DFT results

The reaction SiH3Cl → SiH3* + Cl* on amorphous HfO2 film surface with an areal OH density of 6.7/nm² (1.19 nm² cell) was studied in rev-vdW-DF2//r2SCAN+rVV10 (remark: not checked against measurements; one patch of a glass that a learned potential made; other bonds change too), where its reaction energy (from the separated reactants to the adsorbed products) equals -1.25 eV.